Calculated properties

formula	space group	system	theory	remark	work function φ [eV]	measured
Hf3Zr3GaSb2	P-62m	(10-10) surface, 13.0-Å-thick slab	GGA-PBEsol	-	3.77	-
L10 CoNi	P4/mmm	(110) surface, 8.6-Å-thick slab	DFT-LDA	-	5.15	-
YPdAuIn	F-43m	(110) surface, 9.6-Å-thick slab	GGA-PBEsol	-	3.65	-
Zr2AlN	R-3m	(11-20) surface, 9.6-Å-thick slab	optPBE-vdW	-	3.46	-
Ce2Ni2Sn	Immm	(001) surface, 7.7 Å film	GGA-PBEsol	-	2.37	-
CoPt3Ni3	R3m	(11-20) surface, 6.6-Å-thick slab	GAM	-	4.62	-
Ta2NbW3	Cmmm	(010) surface, 20.4-Å-thick slab	r2SCAN meta-GGA	-	4.77	-
Zr3ZnO	Cmcm	(110) surface, 9.7-Å-thick slab	HSE03	-	3.40	-
CaRh2Ge2	P4/nmm	(100) surface, 6.3-Å-thick slab	GGA-PBEsol	-	3.99	-
WSi2C3	Imm2	(100) surface, 6.1-Å-thick slab	HSE06 hybrid DFT	-	4.66	-
BaCu2Al	Pmmn	(010) surface, 13.9-Å-thick slab	HSE06 hybrid DFT	-	3.30	-
NbW5Mo4	P4/mmm	(110) surface, 6.7-Å-thick slab	GGA-PBEsol	-	4.83	-
Ni8N	Fm-3m	(111) surface, 16.4-Å-thick slab	optPBE-vdW	-	5.38	-
Al	I4/mmm	(110) surface, 10.0 Å film	AM05	-	4.08	Al (fcc, Fm-3m): work function 4.28 eV ((110) face)
TiCu4	Pnma	(001) surface, 12.8 Å film	vdW-DF-cx	-	4.62	-
HfS2	-	Nb_Hf in a sheet, substituted fraction x = 1/16	GGA-PBEsol	-	5.46	-
MgZrAl	P-62m	(10-10) surface, 13.6 Å film	DFT-LDA	-	4.00	-
BaBi3	Pm-3m	(111) surface, 11.7-Å-thick slab	rev-vdW-DF2	-	3.39	-
Fe2Pd6Cu	Fmmm	(100) surface, 7.8-Å-thick slab	r2SCAN meta-GGA	-	4.76	-
Co2NiCu3	P3m1	(11-20) surface, 6.2 Å film	vdW-DF-cx	-	4.41	-
W2RuNi	I4/mmm	(100) surface, 5.7-Å-thick slab	MS1	-	4.47	-
Y3ZnGa3Ge2	P-62m	(10-10) surface, 6.1-Å-thick slab	HSE06 hybrid DFT	-	2.99	-
V3Ga2	-	(100) film, about 10 Å thick	HISS	-	4.40	-
Ti3TaRu2	P4/mmm	(110) surface, 4.3-Å-thick slab	r2SCAN meta-GGA	-	4.19	-
V2Pt	I4/mmm	(101) surface, 12.9-Å-thick slab	r2SCAN meta-GGA	-	4.45	-
Ca4Zn3In	I4/mmm	(100) surface, 5.2-Å-thick slab	DFT-LDA	-	2.19	-
Ge9C	R3m	(11-20) surface, 5.8-Å-thick slab	DFT-LDA	-	4.40	-
NiCu3	R-3m	(11-20) surface, 3.7-Å-thick slab	r2SCAN meta-GGA	-	4.44	-
Mg3Y3IrPt2	P-62m	(10-10) surface, 12.6 Å film	r2SCAN+D3(BJ)	-	3.08	-
WCrB	Immm	(100) surface, 4.6-Å-thick slab	TASK	-	4.05	-
HfMo2N3	P6322	(10-10) surface, 13.0-Å-thick slab	WC	doubtful: the differences between the cells may be largely numerical noise or rounding	3.22	-
Cs2HgF6	Fm-3m	(110) surface, 9.6-Å-thick slab	HSE06 hybrid DFT	-	7.85	-